Within HISS, VNiSb in Pnma (on the lattice of VNiAs) is found to have an electronic density of states near the Fermi level (within about 0.4 eV) of 0.327 states/eV per atom.

AlFeSrSe4 in P4/nbm, No. 125 (at 2 GPa) was studied in WC, where its electronic density of states near the Fermi level (within about 0.4 eV) equals 0.435 states/eV per atom, its electron spin polarization in an energy window around EF equals -10.89 % and its largest on-site spin moment equals 3.250 μ_B.

FeLaMg2Ba in Imma, No. 74 (atomic ordering with C2/m symmetry) was studied in r2SCAN, where its electronic density of states near the Fermi level (within about 0.4 eV) equals 0.710 states/eV per atom and its configurational energy (P4/mmm ordering taken as zero) equals 54.38 meV/atom.

Within MS-PBEl, Ge3Sc2Se3Te3 in R3m, No. 160 (at 1 GPa) is found to have an electronic density of states near the Fermi level (within about 0.4 eV) of 0.204 states/eV per atom.

Within r2SCAN, AgRu3Ti8 in P4/mmm, No. 123 is found to have an electronic density of states near the Fermi level (within about 0.4 eV) of 0.851 states/eV per atom, a Hill-averaged shear modulus GH of 78.71 GPa, a polycrystalline Young's modulus (Hill) of 201.8 GPa, an elastic stiffness constant C11 of 307.9 GPa, an elastic stiffness constant C12 of 78.93 GPa and an elastic stiffness constant C13 of 105.1 GPa.

Hg3Sn3Se5Te in P4mm, No. 99 was studied in HSE06, where its electronic density of states near the Fermi level (within about 0.4 eV) equals 0.225 states/eV per atom.

Within mBEEF, CoAg in R-3m (no spin) is found to have an electronic density of states near the Fermi level (within about 0.4 eV) of 1.435 states/eV per atom.

lacunar spinel GaV4S8 in F-43m, No. 216 (+0.75% isotropic strain within the (001) plane) was studied in PBEsol, where its electronic density of states near the Fermi level (within about 0.4 eV) equals 0.644 states/eV per atom, its strain energy equals 0.829 meV/atom and its average in-plane stress (σxx + σyy)/2 (tensile > 0) equals 1.147 GPa.